Computed values

| Compound | Symmetry | Theory | Remark | Formation enthalpy [eV per atom] |
|---|---|---|---|---|
| NiGe2SeTe2 | I4/mmm | r2SCAN | not the ground state; doubtful | 0.1 |
| tetragonal Cu2Pt5Nb | I4/mmm | WC | doubtful: it includes the strain energy of another functional's geometry | -0.4 |